DFT results

WMoAl2N4 in P3m1, (11-20)-oriented surface, 6.0 Å thick layer / HISS / E_vac − E_VBM: 4.38 eV
Pb5CdS6 in C2/m, (010)-oriented surface, 18.5 Å thick layer / r²SCAN+rVV10 / surface energy γ: 0.58 J m-2
Mo3VSeTe7 in P3m1, Sb substituting for Te (site 6 of 7), 1 in 21 / BEEF-vdW / substitution energy: 1.06 eV
Rh3GeBi2 in Cmc21, (100)-oriented surface, 17.4 Å thick layer / r²SCAN / average nearest-neighbor distance: 2.530 Å / slab thickness d between the centres of the outermost atoms: 15.88 Å / shortest interatomic distance: 2.392 Å
KAs in P212121, neutral potassium vacancy (VK) (9-fold site), 32-atom host supercell / HSE / calculated widest DOS gap near the Fermi level E_F: 1.254 eV / calculated energy gap between occupied and unoccupied states: 0.000 eV
CuGeAsSe in R3m, (11-20)-oriented surface, 7.9 Å thick layer / LDA / calculated band gap E_g: 0.27 eV
TiMo2VS8 in P3m1, scandium replacing molybdenum (Sc_Mo) (site 1 of 2), 1-in-6 replacement / HSE06+D3(BJ) / average DOS within approximately ±0.4 eV of the Fermi level: 0.133 states/eV per atom / near-E_F spin polarization: 15.69 % / total spin moment m_s of the cell: 2.725 Bohr magnetons / largest on-site spin moment: 1.127 Bohr magnetons
FeMn2Pd2Ni3 in P2/m / AM05 (remark: not the ground state; doubtful: it includes the strain energy of another functional's geometry) / formation energy per atom: 0.07 eV atom⁻¹